Calculated properties

Within r²SCAN on r²SCAN+rVV10 geometries, a C atom (in C2H6N; bonded to 3 H and N; one of 2 alike) of reacted Sn(NMe2)4 (split into C6H18FN3Sn (with F from the slab, with no bond to the surface) and C2H6N (on Si)) on Si(100)-(2×1):F with F–Si–Si–F dimers (coverage 0.85 per nm²) (remark: other products may be lower) is found to have a Bader charge of C (ground state) of 0.32 e, a Bader charge of C (with the core hole, counting its charge) of -0.77 e, an adsorbate's gain of Bader electrons with the core hole (which overstates the charge transfer) of 0.17 and a range of the initial-state C 1s shifts over the like atoms (highest less lowest) of 0.29 eV.
Within r²SCAN on r²SCAN+rVV10 geometries, a C atom (in CH3; bonded to 3 H, and to 2 Cu of the surface) of the adsorbed product of the step AlMe3 → AlMe2* + Me* on bare Cu(100) (coverage 0.99 per nm²) (remark: the product may have lower forms) is found to have a Bader charge of C (ground state) of -0.40 e, a Bader charge of C (with the core hole, counting its charge) of -1.19 e and an adsorbate's gain of Bader electrons with the core hole (which overstates the charge transfer) of 0.64.
A C atom (in C4H11NSi; bonded to 3 H and C; 3.3 Å above the adsorbate-free surface's top heavy atom) of reacted SiH3(NEt2) (split into C4H11NSi (on O and Ru) and 2 × H (on Ru)) on O(2×2)/Ru(0001) surface with hcp-site O at 1/4 ML coverage (coverage 0.99 per nm²) was studied in r²SCAN on r²SCAN+rVV10 geometries (remark: other products may be lower), where its Bader charge of C (ground state) equals 0.03 e.
Within r2SCAN, a fluorine–germanium defect pair (FC–GeSi) in 4H-CSi in P6_3mc (4H polytype, charge -1, on the C site with 4 Si at 1.88 to 1.90 Å and the Si site with 4 C at 1.88 to 1.89 Å) is found to have a Bader charge of C (mean over 2 atoms 3.0 Å from the defect's centre) of -2.79 e, a Bader charge of Si (one atom 3.3 Å from the defect's centre) of 2.78 e, a Bader charge of Si (mean over 2 atoms 3.5 Å from the defect's centre) of 2.78 e, a Bader charge of C (one atom 3.5 Å from the defect's centre, the lower in value of 2 sorts there) of -2.82 e, a Bader charge of C (one atom 3.5 Å from the defect's centre, the higher in value of 2 sorts there) of -2.71 e and a Bader charge of Si (one atom 3.6 Å from the defect's centre) of 2.79 e.
Within r²SCAN on r²SCAN+rVV10 geometries, a C atom (in C4H10Al; bonded to 2 H, C and Al) of reacted AlEt3 (split into C4H10Al (on Hf and O) and C2H5 (on Hf)) on pristine monoclinic HfO2(001) (coverage 0.95 per nm²) (remark: the surface is metastable, as it has a lower form; other products may be lower) is found to have a Bader charge of C (ground state) of -0.65 e, a Bader charge of C (with the core hole, counting its charge) of -1.32 e and an adsorbate's gain of Bader electrons with the core hole (which overstates the charge transfer) of 0.16.
Within r²SCAN on r²SCAN+rVV10 geometries, a C atom (in a molecule with no bond to the surface; bonded to 2 H, C and Ru; one of 2 alike) of intact adsorbed (2,4-dimethylpentadienyl)(ethylcyclopentadienyl)ruthenium on β-Si3N4(0001) surface with 6.0 NH2 and 6.0 NH groups per nm² (coverage 0.67 per nm²) is found to have a Bader charge of C (ground state) of -0.07 e, a Bader charge of C (with the core hole, counting its charge) of -1.16 e, an adsorbate's gain of Bader electrons with the core hole (which overstates the charge transfer) of 0.05 and a range of the initial-state C 1s shifts over the like atoms (highest less lowest) of 0.14 eV.
Within r²SCAN on r²SCAN+rVV10 geometries, a C atom (bonded to O and W; one of 5 alike) of intact adsorbed W(CO)6 on pristine monoclinic ZrO2(-111) (coverage 0.75 per nm²) is found to have a Bader charge of C (ground state) of 0.73 e, a Bader charge of C (with the core hole, counting its charge) of 0.14 e, an adsorbate's gain of Bader electrons with the core hole (which overstates the charge transfer) of 0.17 and a range of the initial-state C 1s shifts over the like atoms (highest less lowest) of 0.48 eV.
Within r²SCAN on r²SCAN+rVV10 geometries, a C atom (bonded to 3 H and Ga; one of 2 alike) of intact adsorbed GaMe2Cl on hydroxylated α-cristobalite SiO2(101) (single silanols, 4.9 OH/nm²) (coverage 0.61 per nm²) is found to have a Bader charge of C (ground state) of -0.41 e, a Bader charge of C (with the core hole, counting its charge) of -1.22 e and an adsorbate's gain of Bader electrons with the core hole (which overstates the charge transfer) of 0.07.